{"compound": "Mo1 Pt1 S4", "space_group": "P-6m2, #187", "method": "rev-vdW-DF2", "density [g/cm³]": 6.233, "mean distance to the nearest neighbour [Å]": 2.430, "lattice constant a [Å]": 3.263, "lattice constant c [Å]": 12.12, "mean distance from the Pt site to its 6 nearest neighbours [Å]": 2.428}